DFT results

According to r2SCAN, Ni-doped Σ3 (112)[1-10] symmetric tilt grain boundary of fcc Rh (Rh substitutional site, 3.6 Å off the boundary plane, 1 solute/0.71 nm²) (remark: this method missed its lab check) has a segregation energy from a substitutional site in bulk Rh (negative if bound) of -0.08 eV.